DFT results

Formula; Symmetry; System; Method; Result
VW3CN3; P3m1; (11-20) surface, 7.1 Å film; PET-MAD-S 1.6 (machine-learned potential); surface formation energy 2.8 J/m^2
Pd2P; Cmc21; -; HSE; atomic volume 14 Å^3/atom